When a (100)-oriented LaScTiIr₂ surface (#119) (d_slab = 8.5 Å) is calculated with optB86b-vdW, the vacuum work function is 3.47 eV.